Simulation summary

## Si$_{3}$N$_{4}$(0001) (β phase, NH$_{2}$: 6.0 nm⁻², NH: 6.0 nm⁻²), Mo atom (in C10H24MoN3; bonded to 3 N, and to N of the surface) of the adsorbed product of the step N-H* + Mo(NtBu)2(NMe2)2 → N-Mo(NtBu)2(NMe2)* + HNMe2, θ = 0.67 nm⁻²
r²SCAN ΔSCF on r²SCAN+rVV10 geometries results
remark: not checked against measurements; the product may have lower forms; less sure for a transition metal in a compound
core-level Mo 3d5/2 binding-energy shift (relative to Mo bonded to 4 N in gaseous Mo(NtBu)2(NMe2)2): -0.75 eV
initial-state part of the Mo 3d5/2 shift (relative to Mo bonded to 4 N in gaseous Mo(NtBu)2(NMe2)2): 0.05 eV
final-state (screening) part of the Mo 3d5/2 shift (relative to Mo bonded to 4 N in gaseous Mo(NtBu)2(NMe2)2): -0.80 eV

## adsorbate-free Mo(110), Mo atom (bonded to 10 C, and to 3 Mo of the surface) of intact adsorbed Mo(C6H6)2, θ = 0.89 nm⁻²
r²SCAN ΔSCF on r²SCAN+rVV10 geometries results
remark: not checked against measurements; partly dissociated, with a bond stretched by over 18%; at best metastable, as a reacted form is lower; less sure for a transition metal in a compound
Mo 3d5/2 CLS relative to Mo coordinated to 12 C in an isolated Mo(C$_{6}$H$_{6}$)$_{2}$ molecule, with the pre-adsorption surface work function added: 0.19 eV
initial-state component of the Mo 3d5/2 XPS chemical shift with respect to Mo coordinated by 12 C in gaseous Mo(C$_{6}$H$_{6}$)$_{2}$, after addition of the adsorbate-free substrate's work function: 2.86 eV
relaxation contribution to the Mo 3d5/2 chemical shift relative to Mo bonded to 12 C in the free Mo(C$_{6}$H$_{6}$)$_{2}$ molecule, after addition of the adsorbate-free substrate's work function: -2.67 eV

## adsorbate-free Pt(111), Mo atom (in C5MoO5; bonded to 5 C, and to 2 Pt of the surface) of the adsorbed product of the step Mo(CO)6 → Mo(CO)5* + CO*, θ = 0.94 nm⁻²
r²SCAN ΔSCF on r²SCAN+rVV10 geometries results
remark: not checked against measurements; the program warned about the relaxation's electronic state; the product may have lower forms; less sure for a transition metal in a compound
Mo 3d5/2 core-level shift vs. Mo bonded to 6 C in gaseous molybdenum hexacarbonyl (adsorbate-free surface work function added): -1.39 eV
initial-state part of the Mo 3d5/2 shift (relative to Mo bonded to 6 C in gaseous hexacarbonylmolybdenum, after adding the adsorbate-free surface's work function): 1.25 eV
final-state (screening) part of the Mo 3d5/2 shift (relative to Mo bonded to 6 C in gaseous hexacarbonylmolybdenum, after adding the adsorbate-free surface's work function): -2.64 eV

## bare CoSi2(111), ending in a Si-Co-Si trilayer, Mo atom (in Cl3Mo; bonded to 3 Cl, and to 4 Si and 3 Co of the surface) of reacted MoCl5 (split into Cl3Mo (on Co and Si), Cl (on Co and Si) and Cl (on Si)), coverage 0.91 per nm²
r²SCAN ΔSCF on r²SCAN+rVV10 geometries results
remark: not checked against measurements; other products may be lower; less sure for a transition metal in a compound
Mo 3d5/2 core-level shift vs. Mo bonded to 6 C in gaseous molybdenum hexacarbonyl (adsorbate-free surface work function added): -2.02 eV
initial-state part of the Mo 3d5/2 shift (relative to Mo bonded to 6 C in gaseous hexacarbonylmolybdenum, after adding the adsorbate-free surface's work function): 1.09 eV
final-state (screening) part of the Mo 3d5/2 shift (relative to Mo bonded to 6 C in gaseous hexacarbonylmolybdenum, after adding the adsorbate-free surface's work function): -3.11 eV

## bare NiSi(010), in the setting Pnma, whose b is the shortest axis, Mo atom (bonded to 6 C, and to Ni of the surface) of intact adsorbed Mo(CO)6, coverage 0.89 per nm²
RPBE ΔSCF on r²SCAN+rVV10 geometries results
remark: not checked against measurements; the thin slab distorts; the surface is metastable, as it has a lower form; at best metastable, as a reacted form is lower; a bond of the surface opens; less sure for a transition metal in a compound
Mo 3d5/2 core-level shift vs. Mo bonded to 6 C in gaseous molybdenum hexacarbonyl (adsorbate-free surface work function added): -2.06 eV

## clean TiN(100), Mo atom (bonded to 5 Cl, and to N of the surface) of intact adsorbed MoCl5, θ = 0.86 nm⁻²
RPBE ΔSCF on r²SCAN+rVV10 geometries results
remark: not checked against measurements; may be in another magnetic state; less sure for a transition metal in a compound
Mo 3d5/2 core-level shift vs. Mo bonded to 6 C in gaseous molybdenum hexacarbonyl (adsorbate-free surface work function added): -3.82 eV

## bare Co(0001), Mo atom (bonded to 6 F) of intact adsorbed MoF6, coverage 1.19 per nm²
r²SCAN ΔSCF on r²SCAN+rVV10 geometries results
remark: not checked against measurements; at best metastable, as a reacted form is lower; about the mean of a spin-split line; less sure for a transition metal in a compound
Mo 3d5/2 CLS relative to Mo coordinated to 6 F in an isolated MoF$_{6}$ molecule, with the pre-adsorption surface work function added: -8.77 eV
initial-state component of the Mo 3d5/2 XPS chemical shift with respect to Mo coordinated by 6 F in gaseous MoF$_{6}$, after addition of the adsorbate-free substrate's work function: -3.38 eV
relaxation contribution to the Mo 3d5/2 chemical shift relative to Mo bonded to 6 F in the free MoF$_{6}$ molecule, after addition of the adsorbate-free substrate's work function: -5.39 eV

## bare Rh(111), Mo atom (bonded to 6 F, and to Rh of the surface) of intact adsorbed MoF6, coverage 1.01 per nm²
r²SCAN ΔSCF on r²SCAN+rVV10 geometries results
remark: not checked against measurements; less sure for a transition metal in a compound
Mo 3d5/2 CLS relative to Mo coordinated to 6 F in an isolated MoF$_{6}$ molecule, with the pre-adsorption surface work function added: -7.66 eV
initial-state component of the Mo 3d5/2 XPS chemical shift with respect to Mo coordinated by 6 F in gaseous MoF$_{6}$, after addition of the adsorbate-free substrate's work function: -3.26 eV
relaxation contribution to the Mo 3d5/2 chemical shift relative to Mo bonded to 6 F in the free MoF$_{6}$ molecule, after addition of the adsorbate-free substrate's work function: -4.40 eV